Computed values

compound  space group  theory  effective mass of electrons [m₀]
MgSb2F12  P-1  r2SCAN+rVV10  0.80
CH3NH3F  R3m  r2SCAN+rVV10  0.94
Cs2TiF6  Fm-3m  DFT (r2SCAN)  41.00
cubic TlF3  Im-3, cubic  DFT (r2SCAN)  0.48
Tl4MnPu3O12  Im-3m  DFT (r2SCAN)  3.40
orthorhombic MgF2  Pbcn, orthorhombic  DFT (r2SCAN)  0.54
hollandite-type MnO2  -  r2SCAN+U  2.10
tetragonal K2AlF5  P4/mmm, tetragonal  DFT (r2SCAN)  0.65
tetragonal BeSiSb2  I-42d, tetragonal  r2SCAN+rVV10  0.37
tetragonal K4HfSe4  P4_2/nmc, tetragonal  r2SCAN+rVV10  0.63
cubic SrCaAuAs  F-43m, cubic  r2SCAN+rVV10  0.16
rhombohedral LuCoO2  R-3m, rhombohedral  r2SCAN+U  0.59
rhombohedral LiB2AsO6  R-3, rhombohedral  DFT (r2SCAN)  1.00
trigonal Ag2Sc2HfS6  P-31m, trigonal  DFT (r2SCAN)  0.65
rhombohedral Rb3CuTe2  R-3c, rhombohedral  r2SCAN+rVV10  0.34
monoclinic Li4CrSiO6  C2, monoclinic  r2SCAN+U  7.10